DFT results

Ca<sub>2</sub>PtAu (Amm2, orthorhombic); vdW-DF2; average volume per atom: 25.9 A^3/atom
ZrTi<sub>3</sub>Ge<sub>2</sub> (Fmm2, orthorhombic), +2.4% uniaxial strain along [100]; MS-PBEl; electronic density of states near the Fermi level (within about 0.2 eV): 0.612 states/eV per atom
Fe3Cu2 (P-3m1); EAM (force field); C44: 7.77 GPa; ν (Hill average): 0.433; longitudinal wave velocity of the polycrystalline aggregate: 4.747 km/s; polycrystalline transverse sound velocity: 1.630 km/s; Debye temperature from elastic constants: 229.1 K
Hf2NbB6 (P6/mmm); PET-MAD-S 1.6 (machine-learned potential); G<sub>Hill</sub>: 196.2 GPa; modulus of elasticity (Hill average): 449.6 GPa; C11: 478.0 GPa; C12: 49.69 GPa; C13: 121.3 GPa; C33: 365.8 GPa
Sr<sub>2</sub>NiO<sub>4</sub> (I4/mmm, tetragonal), spins alternating (101) planes; DFT-r2SCAN; electronic density of states near the Fermi level (within about 0.4 eV): 0.830 states/eV per atom; spin polarisation near the Fermi level: -13.98 %; largest on-site spin moment: 0.421 μ_B
CaMgO<sub>4</sub> (R-3, rhombohedral), P-1 order with 50% unlike pairs; DFT (LDA) (remark: doubtful: it includes the strain energy of another functional's geometry); enthalpy of formation: -2.10 eV atom⁻¹
Mn<sub>5</sub>Co<sub>3</sub>PtNi (P4mm, tetragonal); MACE-MPA-0 (machine-learned potential); lowest optical phonon frequency at Γ (imaginary shown as negative): 71.82 1/cm
Pr<sub>2</sub>PdZnO<sub>6</sub> (R-3, rhombohedral); DFT-r2SCAN; magnetic moment per atom: 0.40 μB per atom
elpasolite Cs<sub>2</sub>NaYBr<sub>6</sub> (Fm-3m, cubic), +1.6% biaxial strain in the (001) plane, other dimensions held; DFT-PBEsol (remark: doubtful); hole eff. mass (directional harmonic avg.): 1.381 mₑ
W<sub>2</sub>S<sub>2</sub>TeSe (Imm2, orthorhombic); PET-MAD-S 1.6 (machine-learned potential); average volume per atom: 20.9 A^3/atom
PdFe<sub>5</sub>B<sub>2</sub> (Immm, orthorhombic), spins ferromagnetic; DFT-PBEsol; magnetic moment per atom: 1.21 μB per atom
Ti4Co2AgIn4 (P2/m); SevenNet-l3i5 (machine-learned potential); lowest optical phonon frequency at Γ (imaginary shown as negative): 44.36 1/cm
carbon dioxide (Pa-3, cubic), at 1.5 GPa; G0W0+BSE; electron–hole binding energy of the lowest direct excitonic state: 4.383 eV; index of refraction n at a wavelength of 589 nm accounting for electron-hole attraction: 1.470 [experiment: CO2 (solid, Pa-3) at ambient pressure: refractive index 1.41 (at 589 nm)]
LaRu2In2B (P4/mmm); PET-OMat-S (machine-learned potential); enthalpy of formation: -0.34 eV atom⁻¹
MgNb2O5 (Cmcm); DFT (LDA); calculated bandgap: 0.00 eV
LaCu<sub>2</sub>O<sub>4</sub> (I4<sub>1</sub>/a, tetragonal); MACE-MPA-0 (machine-learned potential); enthalpy of formation: -1.80 eV atom⁻¹